At the HSE12s level, O(C) in tetragonal Mn3GeC (I4/mcm) (sublattice concentration 1/8) (remark: doubtful: the result may owe much to the strain of another method's geometry) shows a N(E) within ~0.4 eV of EF of 0.469 states/eV per atom, a spin polarization P close to the Fermi level of -31.82 %, a cell spin magnetic moment of 81.01 μ_B and a largest local magnetic moment (spin contribution) of 3.669 μ_B.
According to r²SCAN, a neutral N vacancy in LaZnAsN (P63mc) (32-atom cell) has a N(E) within ~0.4 eV of EF of 0.604 states/eV per atom.
According to HLE17, TiVO4 (I-4m2) has a N(E) within ~0.4 eV of EF of 0.224 states/eV per atom, a spin polarization P close to the Fermi level of 99.98 % and a largest local magnetic moment (spin contribution) of 1.142 μ_B.
At the PBEsol level, Pb(Ag) (next to 1 Ag, 1 In and 7 La) in triclinic InAg3La3 (P-1) (sublattice concentration 1/12) shows a N(E) within ~0.4 eV of EF of 1.109 states/eV per atom.
According to HSE12s, Mn substituting for Ti in TiZnIn2 (P4/mmm) (12.5% Mn) (remark: doubtful: the cells may be in different spin or electronic states, so their differences needn't come from the stated change) has a N(E) within ~0.4 eV of EF of 0.261 states/eV per atom.
At the HSE06 level, neutral V(Sc) in tetragonal Zr2HfSc (P4/mmm) (periodic cell with 32 atoms) shows a N(E) within ~0.4 eV of EF of 1.053 states/eV per atom.
According to rev-vdW-DF2, Ga(Nb) (site 3 of 3) in tetragonal Nb7BaO9 (P4/mmm) (sublattice concentration 1/14) has a N(E) within ~0.4 eV of EF of 0.277 states/eV per atom.
At the r²SCAN level, Ca(Y) (12-fold site) in monoclinic Cu4Y3Si4 (C2/m) (sublattice concentration 1/9) shows a N(E) within ~0.4 eV of EF of 0.257 states/eV per atom.
According to HSE06, Mg(Mn) in tetragonal CoFe2Mn2 (I4/mmm) (sublattice concentration 1/10) has a N(E) within ~0.4 eV of EF of 0.363 states/eV per atom, a spin polarization P close to the Fermi level of -38.31 %, a cell spin magnetic moment of 69.92 μ_B and a largest local magnetic moment (spin contribution) of 3.592 μ_B.
At the r²SCAN level, orthorhombic NiFeLa2Ge4 (Amm2) shows a N(E) within ~0.4 eV of EF of 0.501 states/eV per atom, a spin polarization P close to the Fermi level of -21.65 % and a largest local magnetic moment (spin contribution) of 2.512 μ_B.
At the PBEsol level, orthorhombic RuCr3V3Mn (Pmmm) shows a N(E) within ~0.4 eV of EF of 0.768 states/eV per atom, a Hill-averaged shear modulus GH of 122.3 GPa, a VRH Young's modulus of 318.0 GPa, a Γ-point frequency of the computational cell's topmost phonon branch of 332.9 cm-1, a Poisson's ratio (Voigt–Reuss–Hill average) of 0.300 and a longitudinal wave speed cL in a polycrystal of 7.273 km/s.
According to LDA, hexagonal InCuSc (P6_3/mmc) has a N(E) within ~0.4 eV of EF of 0.715 states/eV per atom.